Calculated properties

PET-OMat-S (machine-learned potential) gives orthorhombic In2Sc2LuN5 (space group Imm2) a frequency of the lowest Γ-point optical mode (negative values denote imaginary frequencies) of 90.94 1/cm, a directionally averaged lattice thermal conductivity κ_L at 300 K of 7.240 W/mK and a κ_l,avg (300 K, no isotope scattering) of 7.243 W/mK. DFT (PBEsol) gives Li2LaScTe4 (space group P2/m) (on the lattice of Li2LaYTe4) a frequency of the lowest Γ-point optical mode (negative values denote imaginary frequencies) of 42.92 1/cm. DFT (PBEsol) gives tetragonal Ga5ZnSc (space group P4/mmm) a frequency of the lowest Γ-point optical mode (negative values denote imaginary frequencies) of 54.62 1/cm, a phonon-limited in-plane resistivity ρ_ab at 300 K of 21.10 uOhm cm, a phonon-induced electrical resistivity in the c direction at 300 K of 23.29 uOhm cm, a λ_e-ph of 0.727 and an electronic mean free path at T = 300 K of 5.776 nm. HSE06+D3(BJ) predicts that NiTe (space group R-3m) (+2% uniaxial strain along [1-100]) has a frequency of the lowest Γ-point optical mode (negative values denote imaginary frequencies) of 90.62 1/cm. DFT (r2SCAN) predicts that tetragonal Co2LiP2 (space group I4/mmm) has a frequency of the lowest Γ-point optical mode (negative values denote imaginary frequencies) of 215.4 1/cm. DFT (r2SCAN) predicts that paraelectric Al2BaO4 (+5.4% shear strain between [1-100] and [0001]) has a frequency of the lowest Γ-point optical mode (negative values denote imaginary frequencies) of 49.75 1/cm, a mean electronic dielectric constant ε_∞ of 2.851 and a zero-frequency electronic refractive index (directional average) of 1.689. In experiments on unstrained Al2BaO4 (P63), the refractive index is 1.683 (at 589 nm). DFT (PBEsol) gives tetragonal TbNaO2 (space group I41/amd) a frequency of the lowest Γ-point optical mode (negative values denote imaginary frequencies) of 78.33 1/cm. r²SCAN+D3(BJ) predicts that tetragonal AuKSe2 (space group P4/mbm) has a frequency of the lowest Γ-point optical mode (negative values denote imaginary frequencies) of 23.46 1/cm. DFT (PBEsol) predicts that R-Nb2O5 (space group C2/m) (+2% uniaxial strain along [010], other dimensions held) has a frequency of the lowest Γ-point optical mode (negative values denote imaginary frequencies) of 118.3 1/cm, a mean electronic dielectric constant ε_∞ of 5.294 and a zero-frequency electronic refractive index (directional average) of 2.301. Experiment gives unstrained Nb2O5 (B, C2/c) a refractive index of 2.64 (at 632.8 nm). DFT (PBEsol) predicts that Cu3Ni3Sn2 (space group Fmmm) (+3% biaxial strain in the (100) plane, other dimensions held) has a frequency of the lowest Γ-point optical mode (negative values denote imaginary frequencies) of 40.12 1/cm. DFT (r2SCAN) gives orthorhombic PtCs2Cl2Br2 (space group Pmm2) (-1% biaxial strain in the (001) plane) a frequency of the lowest Γ-point optical mode (negative values denote imaginary frequencies) of 51.33 1/cm, a mean electronic dielectric constant ε_∞ of 2.678 and a zero-frequency electronic refractive index (directional average) of 1.636. MACE-MPA-0 (machine-learned potential) gives orthorhombic TiMgO3 (space group Cmcm) (on the lattice of MgSiO3) a frequency of the lowest Γ-point optical mode (negative values denote imaginary frequencies) of 14.68 1/cm. PET-MAD-S 1.6 (machine-learned potential) gives orthorhombic In2AlPd9 (space group Immm) a frequency of the lowest Γ-point optical mode (negative values denote imaginary frequencies) of 65.70 1/cm. DFT (PBEsol) predicts that tetragonal Hf2Si (space group I4/mcm) (+2.4% biaxial strain in the (001) plane) has a frequency of the lowest Γ-point optical mode (negative values denote imaginary frequencies) of 103.2 1/cm. hybrid DFT (HSE06) predicts that trigonal In2Pd2MgBa (space group P-3m1) has a frequency of the lowest Γ-point optical mode (negative values denote imaginary frequencies) of 59.56 1/cm. GFN1-xTB (tight binding) gives Al4NPAs2 (space group P-42m) a frequency of the lowest Γ-point optical mode (negative values denote imaginary frequencies) of 74.61 1/cm. DFT (PBEsol) gives D022 Ni3Nb (+0.5% uniaxial strain along [110]) a frequency of the lowest Γ-point optical mode (negative values denote imaginary frequencies) of 183.0 1/cm. PET-OMat-S (machine-learned potential) gives tetragonal Ga4P2AsSb (space group P-4m2) a frequency of the lowest Γ-point optical mode (negative values denote imaginary frequencies) of 56.31 1/cm, a directionally averaged lattice thermal conductivity κ_L at 300 K of 18.20 W/mK, a phonon thermal conductivity κ_ph in the plane normal to c at 300 K of 20.64 W/mK, a lattice thermal conductivity κ_L along c at 300 K of 13.32 W/mK and a κ_l,avg (300 K, no isotope scattering) of 18.57 W/mK. hybrid DFT (HSE06) predicts that monoclinic RuLa2KO6 (space group C2/m) (remark: not the ground state) has a frequency of the lowest Γ-point optical mode (negative values denote imaginary frequencies) of 61.80 1/cm. DFT (r2SCAN) gives hexagonal Fr6Se2IBr (space group P-6m2) (+2% biaxial strain in the (0001) plane) a frequency of the lowest Γ-point optical mode (negative values denote imaginary frequencies) of -30.49 1/cm, a mean electronic dielectric constant ε_∞ of 3.113 and a zero-frequency electronic refractive index (directional average) of 1.764. DFT (PBEsol) gives AlInN2 (space group P-4m2) (+2% uniaxial strain along [100]) a frequency of the lowest Γ-point optical mode (negative values denote imaginary frequencies) of 203.0 1/cm. rVV10 predicts that trigonal MoNbSe3Te (space group P3m1) has a frequency of the lowest Γ-point optical mode (negative values denote imaginary frequencies) of 21.40 1/cm. r²SCAN+D3(BJ) gives trigonal Al2Mg2Se3Te2 (space group P-3m1) a frequency of the lowest Γ-point optical mode (negative values denote imaginary frequencies) of 30.60 1/cm, a directionally averaged lattice thermal conductivity κ_L at 300 K of 3.540 W/mK, a phonon thermal conductivity κ_ph in the plane normal to c at 300 K of 4.975 W/mK, a lattice thermal conductivity κ_L along c at 300 K of 0.669 W/mK and a κ_l,avg (300 K, no isotope scattering) of 3.634 W/mK. DFT (PBEsol) gives rhombohedral ordered AlP0.25As0.75 (space group R3m) (at 6 GPa) a frequency of the lowest Γ-point optical mode (negative values denote imaginary frequencies) of 53.60 1/cm, a directionally averaged lattice thermal conductivity κ_L at 300 K of 38.97 W/mK, a phonon thermal conductivity κ_ph in the plane normal to c at 300 K of 42.01 W/mK and a κ_l,avg (300 K, no isotope scattering) of 38.97 W/mK.